formula & case & functional & shortest bond from adsorbate O to surface Hf [Å] & maximum adsorption-induced O–H bond length change [Å] & maximum adsorption-induced C–O bond length change [Å] & maximum adsorption-induced C–H bond length change [Å] \\
\hline
MeOH adsorbed on hydroxylated monoclinic HfO2(-111), with 2.3 terminal OH, 2.3 bridging OH and 2.3 H2O per nm² & molecular adsorption, coverage 0.76 nm⁻² & r2SCAN+rVV10 & 2.31 & 0.017 & 0.013 & -0.005 \\